According to MACE-MPA-0 (machine-learned potential), ZrCuGe (space group P4/nmm) has a formation energy of -0.60 eV per atom.
At the DFT (r2SCAN) level, Li2Cu2O3 (space group I41/amd) shows a density of 3.821 g/cm³, a mean distance to the nearest neighbour of 1.862 Å, a lattice constant a of 5.783 Å, a lattice constant c of 9.821 Å and a mean distance from the Li site to its 2 nearest neighbours of 1.836 Å.
At the hybrid DFT (HSE06) level, Sm2CrMoO8 (space group #119) (remark: doubtful: the run may have ended in a false, metastable or unconverged electronic or spin state) shows a density of states within about 0.4 eV of the Fermi level of 0.321 states/eV per atom, a spin polarisation near the Fermi level of 99.69 % and a largest spin moment on one atom of 5.408 μB.
According to BEEF-vdW, Sb4S3Se2Te (space group #156) (-0.75% axial strain in the [1-100] direction) has an energy relative to the unstrained cell of 0.307 meV/atom and a uniaxial stress, positive in tension of -0.444 GPa.